Computed values

Formula & Symmetry & Case & Functional & Remark & Result \\
\hline
paratellurite (TeO2) & - & Ge dopant on a Te site & r2SCAN with HSE06 band edges & a further charge may be stable & maximum stable charge state, q_max 0.00 e; lower end of the stable charge-state range -2 e \\
self-trapped holes (a peroxide at charge +2) in amorphous InGaZnO4 of low density (5.53 g/cm³) & - & on atoms within a few Å of an O site at the top of the valence band, originally bonded to Zn at 1.92 Å, Zn at 1.93 Å, Zn at 2.03 Å, In at 2.13 Å, Fermi level at the conduction band minimum, against the perfect film & HISS & a learned potential made the glass; not checked against measurements, and a related check on crystals missed; one site in one model & formation energy at charge +2 4.59 eV \\
hydrogen-passivated Si(100)-2×1 surface with a single H on every dimer atom & - & Cl atom (bonded to Nb; Cl-Nb 2.26 Å) of intact adsorbed NbCl5, coverage 0.85 per nm² & r2SCAN+rVV10 & - & z coordinate relative to the highest non-hydrogen atom of the slab without adsorbate 5.4 Å \\
C & P63/mmc, hexagonal & mode I cleavage on (10-10), graphitic structure, a cut that shares one atomic plane's atoms between the two sides & r2SCAN+rVV10 & - & elastic stiffness C′_33 (x′_3 along the plane normal) 1111 GPa \\
a shorted capacitor of polar (Pca21) Hf0.5Zr0.5O2 (001) between Ag(111) electrodes & - & 8 cation planes thick, ordered alloy, fcc Ag strained to fit the film, abrupt single-domain model, polarization counted from cubic fluorite, planes counted from the interface that the polarization points away from & r2SCAN+rVV10 & not checked against measurements & average Bader charge of the cations in cation plane 7 2.67 e; average Bader charge of the cations in cation plane 8 2.49 e \\
gas-phase reaction MoF2Cl3 → MoF2Cl2 + Cl & - & - & PBE0-D3(BJ) & - & BDE at 298 K 225.7 kJ mol⁻¹; entropy of reaction, ΔS_rxn (T = 298 K, P = 1 bar) 149 J/(mol K) \\
bare (110) face of GaAs & - & Cl atom (bonded to Mo; one of 2 alike) of intact adsorbed MoO2Cl2, coverage 0.74 per nm² & r2SCAN on r2SCAN+rVV10 geometries & less sure, as electrons probably drifted into a level that the hole pulls down & Bader charge on Cl in the core-hole state, including the charge of the hole 0.07 e; core-hole-induced increase in the adsorbate's Bader electron count (overestimates CT) 0.41 \\
Ca–Hf pair (neutral atoms, isolated) & - & lowest electronic state found & scalar-relativistic r2SCAN & - & energy spacing of the two most stable electronic configurations identified at an interatomic distance of 1.5 Å 0.57 eV; energy spacing of the two most stable electronic configurations identified at an interatomic distance of 1.6 Å 0.36 eV; energy spacing of the two most stable electronic configurations identified at an interatomic distance of 1.8 Å 0.20 eV; energy spacing of the two most stable electronic configurations identified at an interatomic distance of 2 Å 0.21 eV; energy spacing of the two most stable electronic configurations identified at an interatomic distance of 2.2 Å 0.23 eV; energy spacing of the two most stable electronic configurations identified at an interatomic distance of 2.6 Å 0.07 eV \\
O at an interstitial site in amorphous In-Ga-Zn oxide (In:Ga:Zn = 5:1:6 at. ratio) & - & at a site where it rests at charge 0 as a peroxide ion, with O bonded to In at 2.20 Å, In at 2.28 Å, In at 2.55 Å, and O bonded to In at 2.23 Å, In at 2.28 Å, Zn at 2.40 Å & HISS & a learned potential made the glass; not checked against measurements, and a related check on crystals missed; a single hole may be bound too weakly; one site in one model & transition level ε(-1/0) measured down from the CBM 0.32 eV; transition level ε(-1/0) measured from the VBM 2.78 eV \\
the gas-phase dissociative ionization e⁻ + B(CH2SiMe3)Cl2 → B(CH2SiMe3)Cl⁺ + Cl + 2 e⁻ & - & - & PBE0-D3(BJ)//ωB97X-D3(BJ) & not checked against measurements & thermodynamic threshold (T = 0 K) 11.25 eV \\
substitutional B at the Al site 4.3 Å below the Al/Rh-terminated RhAl(110) surface & - & - & rev-vdW-DF2 & - & height of B relative to the top atomic plane of the clean surface -3.95 Å; off-site relaxation distance of boron 0.55 Å; closest boron–rhodium contact distance 2.16 Å; closest boron–aluminum contact distance 2.51 Å; QTAIM charge of B 0.09 e; maximum host-atom displacement 0.14 Å \\
oxygen interstitial in the subsurface region of TaSi2(10-12) (Si-terminated) & - & 1.0 O atoms/nm², most stable site 2.15 to 4.3 Å deep & BEEF-vdW on rescaled rev-vdW-DF2 geometries & the same calculation in rev-vdW-DF2 missed its lab check on pure metals & absorption energy (O referenced to gas-phase H2O − H2, negative = exothermic) 1.85 eV; energy relative to adsorbed O 3.25 eV \\
cluster of 5 iridium atoms on an octahedrally coordinated (1T) PtSe2 monolayer & - & unreacted with the surface & r2SCAN+rVV10 & this method missed its lab check; rests on an intact structure that is metastable against reacting with the surface; the program warned about an electronic state & energy of the heaped or upright form less the flat-lying form -1.25 eV \\
gas-phase CH3OH oxidative addition to the (acac)Ir fragment giving (acac)IrH(CH3O) & - & acac: acetylacetonate & PBE0-D3(BJ)//ωB97X-D3(BJ) & the same calculation in ωB97M-V missed its lab check on transition metals' reaction enthalpies & ΔH_rxn at 298 K -184.1 kJ mol⁻¹ \\
CH3CH(CH2)CH3* on Al/Ir-terminated IrAl(110) & - & - & rev-vdW-DF2 & - & minimum adsorbate–surface C–Ir distance 2.19 Å; maximum C-C bond length within the adsorbate 1.54 Å \\
amorphous SiO2 with 4.1 Si-CH3 per nm² & - & etch step (*O)3Si(CH3) + HF(g) + HF(g) → (*O)3SiF + CH4(g) + HF(g) (HF replacing CH3, with a second HF as the proton's relay), at the Si that starts bonded to O at 1.61, O at 1.64, O at 1.66 and C at 1.84 Å, whose 1.84 Å bond breaks, 1.45 nm² cell & RPBE//r2SCAN+rVV10 & not checked against measurements; one patch of a glass that a learned potential made; one site of one small amorphous model & energy change on co-adsorbing the two unreacted molecules (negative means bound) -0.41 eV \\
cuprite (Cu2O) & - & N at an interstitial site & DFT (r2SCAN) & this charge state isn't settled & nearest-neighbor N-Cu distance (charge state +1) 1.92 Å; nearest-neighbor N-Cu distance (charge state 0) 1.86 Å; nearest-neighbor N-Cu distance (charge state -1) 1.86 Å; nearest-neighbor N-Cu distance (charge state -2) 1.84 Å \\
O at an interstitial site in amorphous In-Ga-Zn oxide (In:Ga:Zn = 4:1:1 at. ratio) & - & at a site where it rests at charge 0 as a peroxide ion, with O bonded to In at 2.22 Å, In at 2.30 Å, In at 2.30 Å, and O bonded to In at 2.16 Å, In at 2.17 Å & DD-PBE0 & a learned potential made the glass; not checked against measurements, and a related check on crystals missed; a single hole may be bound too weakly; one site in one model; includes a lasting rearrangement of the glass & transition level ε(-1/0) measured down from the CBM 0.42 eV; transition level ε(-2/-1) measured down from the CBM 1.39 eV; transition level ε(-1/0) measured from the VBM 2.45 eV; transition level ε(-2/-1) measured from the VBM 1.47 eV \\
process CrCl(g) + e⁻ → Cr⁺(g) + Cl(g) + 2e⁻ & - & - & CCSD(T)//ωB97X-D3(BJ) & not checked against measurements & thermodynamic threshold (T = 0 K) 10.66 eV \\
fully strained In0.5Ga0.5P on (001) GaAs & - & mean line of the regular In atoms inside the In0.5Ga0.5P in a stack & r2SCAN ΔSCF on HSE06 geometries & one small model of the interface; the alloy is an ordered stand-in & In 3d XPS chemical shift relative to the free InCl3 molecule (solid referred to the valence band edge of GaAs, molecule to the vacuum level) -9.21 eV \\
Sb(NMe2)3 adsorbed on hydroxylated α-Al2O3(0001), with 15.3 bridging OH per nm² & - & coverage 0.73 per nm², intact & rev-vdW-DF2//r2SCAN+rVV10 & not checked against measurements & adsorption energy (negative if bound) -0.76 eV \\
wurtzite ZnO & - & Se dopant on an O site, charge +1, spin 1/2, about C1 symmetry, nucleus: Zn with 3 O at 1.92 to 1.93 Å and 1 Se at 2.49 Å, 2.49 Å from the atom with the most spin & hybrid DFT (HSE06) & the isotropic part lacks core polarization & a_iso(⁶⁷Zn) -40.6 MHz; axial hyperfine parameter b(⁶⁷Zn) (where A∥ = a + 2b) 7.45 MHz \\
Cu monomer on Mo(110) with a quarter of the first-layer atoms replaced by Pd & - & - & transition-state theory on PBEsol with r2SCAN+rVV10's prefactor & not checked against measurements; the added element's arrangement is assumed; the prefactor is assumed, and may be tenfold off & single-path rate of place exchange between adatom and surface atom at 25 °C 0.35 s⁻¹; single-path rate of place exchange between adatom and surface atom at 100 °C 130 s⁻¹; single-path rate of place exchange between adatom and surface atom at 250 °C 110000 s⁻¹; single-path rate of place exchange between adatom and surface atom at 400 °C 4.5e+06 s⁻¹ \\
TiO2 in the rutile structure with Si occupying 1 of the Ti sites in 8 formula units & - & (101) film clamped to the lattice of IrO2, space group P-1, the ideal rutile cell's axes, single domain at 0 K and fixed strain & DFT (LDA) & the same calculation in r2SCAN+rVV10 missed its lab check; undoped rutile TiO2 comes out much too soft & lowest principal value of the static dielectric constant κ 73.7; intermediate principal static dielectric constant 91.0; static dielectric constant κ along the highest-permittivity principal axis 129 \\